We ran HSE06 on interstitial Fe next to interstitial H in diamond cubic Si (Fd-3m) (charge +2, spin 3/2, about Cs symmetry, nucleus: Si with 4 Si at 2.34 to 2.36 Å, 4.54 Å from the atom with the most spin) (remark: the isotropic part lacks core polarization) and found that its isotropic HFCC of ²⁹Si is -2.57 MHz and its anisotropic part b of the silicon-29 hyperfine interaction (where A∥ = a + 2b) is -0.58 MHz.